DFT results

MoCo4Ga3 (I4/mmm) by PET-OMat-S (machine-learned potential) -> lowest q = 0 optical phonon frequency ν_opt (minus sign if imaginary) 132.8 cm-1
NbPt2 (Fd-3m), cell parameters taken from NbNi2 by LDA -> density of states within about 0.2 eV of the Fermi energy 0.774 states/eV per atom